{"formula": "amorphous SiO2 with 4.1 OH per nm²", "case": "HfCl4 adsorbed on a full inhibitor layer of 1,2,4-triazole (bound by triazole + OH* → C2H2N3* + H2O; 3.4 per nm²), less one molecule per cell,, 1.45 nm² cell, gas at 10 Pa", "xc": "transition-state theory on r2SCAN+rVV10", "remark": "not checked against measurements; one patch of a glass that a learned potential made; the slab has a lower form; with estimated vibrations", "lg θeq for molecular adsorption at 250 °C, with no reactions considered": 0.0}